DFT results

When dissociation of adsorbed cyclo[C(CH2CH3)(SiCl2)CHCHCHCH] into adsorbed EtCp and adsorbed SiCl2 on Ni/Si-terminated NiSi(010), with axes b < a < c is calculated with r2SCAN+rVV10//rev-vdW-DF2 (remark: not checked against measurements), the reaction energy (each species adsorbed separately) is -0.53 eV.
We ran rev-vdW-DF2 on H loss from Si3H8* to give SiH3SiH2SiH2* and H* on the Si-terminated (111) facet of CoSi2 already carrying 9.0 Cl adatoms per nm² (lateral cell area: 1.12 nm²) (remark: not checked against measurements; the surface itself rearranges; the layer rearranges into a higher form than its reference, and a lower one may exist; may include a further rebuilding of the surface) and found that its reaction energy (each species adsorbed separately) is 0.44 eV.
When the reaction HCOOH* → HCO* + OH* on Rh(211) precovered with 1.7 hfac per nm² (1.78 nm² cell, hfac: hexafluoroacetylacetonate) is calculated with RPBE//rev-vdW-DF2 (remark: not checked against measurements; the layer has a lower arrangement that the search missed; the search may have missed a lower arrangement of the layer), the reaction energy (each species adsorbed separately) is -0.49 eV.
When N2O* → NO* + N* on Ru(0001) precovered with 9.8 O/nm² (lateral cell area: 1.02 nm²) is calculated with optB88-vdW//rev-vdW-DF2 (remark: not checked against measurements), the reaction energy (each species adsorbed separately) is -0.87 eV.